Computed values

According to HSE06, GaAl3As3Sb (P3m1) has a lattice constant a of 4.092 Å, a lattice constant c of 13.50 Å, a density of 4.217 g/cm³, a mean distance to the nearest neighbour of 2.488 Å and a shortest distance between two atoms of 2.467 Å.
According to r2SCAN, lithium substituting for copper (site 2 of 3) in AuCu₂Sn (Amm2, No. 38) (6.25% Li) has a lattice constant a of 4.350 Å, a lattice constant b of 5.858 Å, a lattice constant c of 10.04 Å, a mean distance from the doped site to its 12 nearest neighbours of 2.801 Å and a change in volume per atom of -0.261 %.